DFT results

Bi(IO3)(SO4) in P21/c
functional: r²SCAN
clamped-ion permittivity ε_∞ computed with the r2SCAN functional: 4.02

B2O3 in Cc
functional: r²SCAN
clamped-ion permittivity ε_∞ computed with the r2SCAN functional: 3.02

AgBr6CuHgZn in P222_1
functional: r²SCAN
clamped-ion permittivity ε_∞ computed with the r2SCAN functional: 4.48

rhombohedral boron nitride
functional: r²SCAN
clamped-ion permittivity ε_∞ computed with the r2SCAN functional: 3.72
experiment: BN (zincblende, F-43m): electronic permittivity 4.46 (300 K)

irarsite (AsIrS) in P2_13
functional: r²SCAN
clamped-ion permittivity ε_∞ computed with the r2SCAN functional: 13.76

NaCl-type caesium hydride
functional: r²SCAN
clamped-ion permittivity ε_∞ computed with the r2SCAN functional: 2.86

GeSi7C8 in Pmm2
functional: r²SCAN
clamped-ion permittivity ε_∞ computed with the r2SCAN functional: 6.66

Bi3F16Rb4Sb in P1
functional: r²SCAN
clamped-ion permittivity ε_∞ computed with the r2SCAN functional: 2.67

Al3MgN3O in Pmn2_1
functional: r²SCAN
clamped-ion permittivity ε_∞ computed with the r2SCAN functional: 3.88

aluminum orthoarsenate in I4_1md
functional: r²SCAN
clamped-ion permittivity ε_∞ computed with the r2SCAN functional: 3.88

AlBe2CuS4 in I-4
functional: r²SCAN
clamped-ion permittivity ε_∞ computed with the r2SCAN functional: 5.49

As2Li2MgZn in P-4m2
functional: r²SCAN
clamped-ion permittivity ε_∞ computed with the r2SCAN functional: 8.42

Ba4O12TiZr3 in P4/mmm
functional: r²SCAN
clamped-ion permittivity ε_∞ computed with the r2SCAN functional: 4.80

aluminum fluoride oxide in Pmn2_1
functional: r²SCAN
clamped-ion permittivity ε_∞ computed with the r2SCAN functional: 2.53

WMoTe2Se2 in P-6m2
functional: r²SCAN
clamped-ion permittivity ε_∞ computed with the r2SCAN functional: 14.39

KSeTl in P2_1/m
functional: r²SCAN
clamped-ion permittivity ε_∞ computed with the r2SCAN functional: 5.59

Cs2ZrO3 in Cmcm
functional: r²SCAN
clamped-ion permittivity ε_∞ computed with the r2SCAN functional: 3.38

As2Cd3Ga2SSe2 in Pmn2_1
functional: r²SCAN
clamped-ion permittivity ε_∞ computed with the r2SCAN functional: 8.42

NaCl-type rubidium hydride
functional: r²SCAN
clamped-ion permittivity ε_∞ computed with the r2SCAN functional: 2.64

CeGeO8Zr2 in I-42m
functional: r²SCAN
clamped-ion permittivity ε_∞ computed with the r2SCAN functional: 5.39

Be2GeN4Zr in I-42m
functional: r²SCAN
clamped-ion permittivity ε_∞ computed with the r2SCAN functional: 6.07

AlIn4LiS5Se3 in R3m
functional: r²SCAN
clamped-ion permittivity ε_∞ computed with the r2SCAN functional: 6.55

wurtzite-stannite copper cadmium germanium sulfide in Pmn2_1
functional: r²SCAN
clamped-ion permittivity ε_∞ computed with the r2SCAN functional: 7.82

indium orthotantalate in I4_1md
functional: r²SCAN
clamped-ion permittivity ε_∞ computed with the r2SCAN functional: 4.64